| Compound | Space group | System | Method | Result | experimental value |
|---|---|---|---|---|---|
| Ca8NNb8O24 | Pm, no. 6 | NM calculation | r2SCAN meta-GGA | ρ_calc 4.92 g/cc; E_coh 6.43 eV atom⁻¹; DOS at the Fermi level 0.253 per eV per atom | - |
| Pd5SZn | P4/mmm, no. 123 | - | r2SCAN meta-GGA | ρ_calc 10.02 g/cc; energy above the convex hull of competing phases 5 meV atom⁻¹; E_coh 3.92 eV atom⁻¹; DOS at the Fermi level 0.31 per eV per atom | - |
| YSc3O6 | Ia-3 | - | r2SCAN meta-GGA | ρ_calc 4.21 g/cc; energy above the convex hull of competing phases 32 meV atom⁻¹; E_coh 7.14 eV atom⁻¹ | - |
| pyrochlore samarium dititanate | - | - | r2SCAN meta-GGA | ρ_calc 6.31 g/cc; energy above the convex hull of competing phases 28 meV atom⁻¹ | - |
| gadolinium indate | P6_3/mmc, no. 194 | - | r2SCAN meta-GGA | ρ_calc 7.32 g/cc; energy above the convex hull of competing phases 20 meV atom⁻¹; E_coh 5.76 eV atom⁻¹ | - |
| As16NiSb16Sn16Zn15 | P1, no. 1 | - | r2SCAN+rVV10 | ρ_calc 5.70 g/cc; energy above the convex hull of competing phases 31 meV atom⁻¹; E_coh 2.94 eV atom⁻¹; DOS at the Fermi level 0.00 per eV per atom | - |
| La16RuPd31B32C16 | I-42m | - | r2SCAN meta-GGA | ρ_calc 7.93 g/cc; energy above the convex hull of competing phases 26 meV atom⁻¹; E_coh 5.96 eV atom⁻¹; DOS at the Fermi level 0.36 per eV per atom | - |
| CdF6Si | R-3, no. 148 | - | r2SCAN meta-GGA | ρ_calc 4.31 g/cc; energy above the convex hull of competing phases -38 meV atom⁻¹; E_coh 4.43 eV atom⁻¹ | - |
| BeCu2GeTe4 | I-4, no. 82 | - | r2SCAN meta-GGA | ρ_calc 5.83 g/cc; energy above the convex hull of competing phases 9 meV atom⁻¹; E_coh 3.27 eV atom⁻¹ | - |
| C5NbZr4 | C2/m, no. 12 | - | r2SCAN meta-GGA | ρ_calc 6.80 g/cc; energy above the convex hull of competing phases 1 meV atom⁻¹; E_coh 7.67 eV atom⁻¹; DOS at the Fermi level 0.20 per eV per atom | - |
| potassium dimolybdate | P-1, no. 2 | - | r2SCAN+rVV10 | ρ_calc 3.74 g/cc; energy above the convex hull of competing phases -26 meV atom⁻¹; E_coh 5.33 eV atom⁻¹ | - |
| CGe2V4 | Pbam, no. 55 | - | r2SCAN meta-GGA | ρ_calc 6.69 g/cc; energy above the convex hull of competing phases 47 meV atom⁻¹; E_coh 5.33 eV atom⁻¹; DOS at the Fermi level 0.59 per eV per atom | - |
| Ag2Al2Se7Sn2 | P1, no. 1 | NM calculation | r2SCAN meta-GGA | ρ_calc 4.77 g/cc; E_coh 3.37 eV atom⁻¹ | - |
| Ir2Si3Y3 | Cmcm, no. 63 | - | r2SCAN meta-GGA | ρ_calc 8.03 g/cc; energy above the convex hull of competing phases 9 meV atom⁻¹; E_coh 6.15 eV atom⁻¹; DOS at the Fermi level 0.45 per eV per atom | - |
| DyNi4In6 | I-42m | - | r2SCAN meta-GGA | ρ_calc 8.65 g/cc; energy above the convex hull of competing phases -5 meV atom⁻¹; DOS at the Fermi level 0.28 per eV per atom | - |
| InMgSc3 | Cmcm, no. 63 | - | r2SCAN meta-GGA | ρ_calc 3.95 g/cc; energy above the convex hull of competing phases 19 meV atom⁻¹; E_coh 3.53 eV atom⁻¹; DOS at the Fermi level 0.66 per eV per atom | - |
| Mg2SSe | R-3m, no. 166 | - | r2SCAN+rVV10 | ρ_calc 3.51 g/cc; energy above the convex hull of competing phases 13 meV atom⁻¹; E_coh 3.93 eV atom⁻¹ | - |
| L21 GaRu2V | - | - | DFT (PBEsol) | ρ_calc 10.19 g/cc; energy above the convex hull of competing phases -114 meV atom⁻¹; DOS at the Fermi level 0.19 per eV per atom | - |
| AgCuSe2 | P21/c | - | r2SCAN meta-GGA | ρ_calc 6.72 g/cc; energy above the convex hull of competing phases 78 meV atom⁻¹; E_coh 3.04 eV atom⁻¹ | - |
| Ga8As7N | F-43m | - | r2SCAN+rVV10 | ρ_calc 5.45 g/cc; energy above the convex hull of competing phases 135 meV atom⁻¹; E_coh 3.49 eV atom⁻¹; DOS at the Fermi level 0.06 per eV per atom | - |
| N2NbSc | P6_3/mmc, no. 194 | - | r2SCAN meta-GGA | ρ_calc 6.38 g/cc; energy above the convex hull of competing phases -107 meV atom⁻¹; E_coh 6.88 eV atom⁻¹ | - |
| Ag2S3SiTeZn | Cm, no. 8 | - | r2SCAN+rVV10 | ρ_calc 4.95 g/cc; energy above the convex hull of competing phases 107 meV atom⁻¹; E_coh 3.52 eV atom⁻¹ | - |
| Cu2ZnSiS4 | Pc | - | r2SCAN+rVV10 | ρ_calc 4.08 g/cc; energy above the convex hull of competing phases -19 meV atom⁻¹; E_coh 4.06 eV atom⁻¹ | Cu2ZnSiS4 (orthorhombic, Pmn21): density = 3.964 g/cm³ (calculated from X-ray cell) |
| Ga2GeNi2 | P-3m1, no. 164 | - | r2SCAN meta-GGA | ρ_calc 7.99 g/cc; energy above the convex hull of competing phases 51 meV atom⁻¹; E_coh 4.08 eV atom⁻¹; DOS at the Fermi level 0.27 per eV per atom | - |